Computed values

(001)-oriented anatase TiO$_2$ after surface hydroxylation (4.7 × 10¹⁴ terminal OH groups/cm²), Cl atom (in ClHOTi; bonded to Ti) of the adsorbed product of the step (O)2TiCl2* + H2O → (O)2TiCl(OH)* + HCl (earlier: TiCl4 binds at O-H and loses Cl as HCl, then the grafted group loses Cl as HCl to another O-H), coverage 0.78 per nm² | PBEsol ΔSCF on r²SCAN+rVV10 geometries (remark: its lab check passed, but had no case like this; the real surface's full reconstruction is left out; the product may have lower forms) | core-level Cl 2p3/2 binding energy (from the vacuum level of the adsorbate-free surface, calibrated to one measured line): 204.20 eV
amorphous HfO2 with 6.7 OH per nm², Cl atom (in Cl5W; bonded to W; Cl-W 2.27 Å; one of 3 alike) of reacted WCl6 (split into Cl5W (on Hf and O) and Cl (on Hf)), coverage 0.84 per nm² | HSE06 ΔSCF on r²SCAN+rVV10 geometries (remark: its lab check passed, but had no case like this; one small patch, and a learned potential made the glass; other products may be lower; less sure, as electrons probably drifted into a level that the hole pulls down) | core-level Cl 2p3/2 binding energy (from the vacuum level of the adsorbate-free surface, calibrated to one measured line): 204.33 eV
bare W(110) surface, Cl atom (in Cl2Nb; bonded to Nb, and to W of the surface; one of 2 alike) of reacted NbCl5 (split into Cl2Nb (on W) and 3 × Cl (on W)), coverage 0.88 per nm² | r²SCAN ΔSCF on r²SCAN+rVV10 geometries (remark: its lab check passed, but had no case like this; other products may be lower) | core-level Cl 2p3/2 binding energy (from the Fermi level, calibrated to one measured line): 199.09 eV
(111) face of TiN with NH filling all positions of the missing next nitrogen layer, Cl atom (bonded to B; accepting 2 H bonds from N; one of 3 alike) of intact adsorbed BCl3, coverage 1.08 per nm² | RPBE ΔSCF on r²SCAN+rVV10 geometries (remark: its lab check passed, but had no case like this; an idealized termination) | core-level Cl 2p3/2 binding energy (from the Fermi level, calibrated to one measured line): 199.07 eV
uncovered (100) face of Si$_{0.5}$Ge$_{0.5}$, reconstructed into asymmetric dimers with primitive (2×2) periodicity, Cl atom (in Cl5Si2; bonded to Si; Cl-Si 2.10 Å) of reacted Si2Cl6 (split into Cl5Si2 (on Ge) and Cl (on Si)), coverage 0.82 per nm² | HSE06 ΔSCF on r²SCAN+rVV10 geometries (remark: its lab check passed, but had no case like this; one random arrangement of the alloy; other products may be lower) | core-level Cl 2p3/2 binding energy (from the vacuum level of the adsorbate-free surface, calibrated to one measured line): 205.19 eV
Ru(0001), with a quarter layer of O in hcp hollows (2×2), Cl atom (in Cl4W; bonded to W, and to 2 Ru of the surface; Cl-W 2.57 Å, Cl-surface Ru 2.51 to 2.62 Å) of reacted WCl6 (split into Cl4W (on O and Ru) and 2 × Cl (on Ru)), coverage 0.99 per nm² | r²SCAN ΔSCF on r²SCAN+rVV10 geometries (remark: its lab check passed, but had no case like this; other products may be lower) | core-level Cl 2p3/2 binding energy (from the Fermi level, calibrated to one measured line): 198.92 eV
bare Si(100) p(2×2) surface with tilted dimers, Cl atom (in Cl3Mo; bonded to Mo, and to Si of the surface; one of 2 alike) of reacted MoCl5 (split into Cl3Mo (on Si) and 2 × Cl (on Si)), coverage 0.85 per nm² | PBEsol ΔSCF on r²SCAN+rVV10 geometries (remark: its lab check passed, but had no case like this; other products may be lower) | core-level Cl 2p3/2 binding energy (from the vacuum level of the adsorbate-free surface, calibrated to one measured line): 203.96 eV
hydroxylated wurtzite ZnO(0001) (5.6 bridging OH/nm²), Cl atom (bonded to Hf, and to Zn of the surface; one of 3 alike) of intact adsorbed HfCl4, coverage 0.92 per nm² | PBEsol ΔSCF on r²SCAN+rVV10 geometries (remark: its lab check passed, but had no case like this; the slab has an unscreened polarization field; the slab's own field lowers the top's lines by roughly 0.2 eV against the substrate's; a bond of the surface opens) | core-level Cl 2p3/2 binding energy (from the vacuum level of the adsorbate-free surface, calibrated to one measured line): 202.42 eV